First-principles data

Crystal	System	Method	Na self-force constant along the softest principal axis [eV/Å²]	Intermediate principal on-site spring constant k_mid of sodium [eV/Å²]	on-site force constant of Na along the stiffest direction [eV/Å²]
wurtzite zinc monoxide	sodium interstitial, charge +1	DFT-PBEsol	8.2	11.9	11.9